Computed values

gas-phase reaction PBr3 → PBr2 + Br; PBE0-D3(BJ); reactant P-Br distance to the leaving group 2.221 Å; total WMBO to the leaving ligand 0.97; relaxed force constant of the breaking bond 198 N/m; Σq_Bader over the atoms of the leaving ligand, reactant state -0.34 e; vertical electronic dissociation energy (unrelaxed fragments) 267 kJ/mol